{"compound": "trigonal GdIn17SnSe8S9", "space_group": "P3m1", "method": "r2SCAN+rVV10", "formation enthalpy [eV/atom]": -0.57}